Simulation summary

Within r2SCAN+rVV10, Sr8P5H (I-4) is found to have a nearest-neighbour Sr–P distance of 2.98 Å and a nearest-neighbour Sr–H distance of 3.05 Å.

the chromium iron germanide CrFeGe (P-3m1) was studied in r2SCAN meta-GGA, where its nearest-neighbour Fe–Ge distance equals 2.41 Å and its shortest Cr–Cr distance equals 2.58 Å.

intermetallic Pt8Sn (I4/mmm) was studied in r2SCAN meta-GGA, where its shortest Pt–Pt distance equals 2.81 Å and its nearest-neighbour Pt–Sn distance equals 2.81 Å.

MgSeO3 (Pnma) was studied in r2SCAN meta-GGA, where its nearest-neighbour Se–O distance equals 1.70 Å and its nearest-neighbour Mg–O distance equals 2.02 Å.